DFT results

With HSE06, we obtain for the (20-1) surface plane of CsTh2(PO4)3 (C2/c) (O termination above O and O, from the bulk band edges) an electron affinity of 1.13 eV.
Calculations on the (101) surface plane of chalcopyrite magnesium silicon phosphide (half a layer of P termination above Mg, from the bulk band edges) with HSE06 yield an electron affinity of 3.33 eV.
Calculations on the (010) surface of MnSn2NbO8 (Cmmm) (ending in 2 O over MnSn2NbO4, from the bulk band edges) with r²SCAN+U yield an electron affinity of 6.33 eV.
Calculations on the (101) surface plane of C7H6AgF3N4O3S (P2_1) (H termination above F (out of CNHF), CNH (out of CNHF) and 2 C, from the bulk band edges) with HSE06 yield an electron affinity of 1.45 eV.
Calculations on the (100) surface plane of CdAl4O7 (C2/c) (half a layer of CdO termination above AlO2, from the bulk band edges) with HSE06 yield an electron affinity of 2.73 eV.
With r²SCAN+rVV10, we obtain for the (010) surface of KCeSiS4 (P21/m) (ending in half a plane of S over KCeSiS2, from the bulk band edges) an electron affinity of 4.01 eV.
With HSE06, we obtain for the (110) surface plane of MgIn2F4 (C2/c) (In termination above F, from the bulk band edges) an electron affinity of 2.43 eV.
Calculations on the (10-1) surface of Sr2CaSnTe4 (P2/m) (ending in SrCaTe2 over SrSnTe2, from the bulk band edges) with HSE06 yield an electron affinity of 2.14 eV.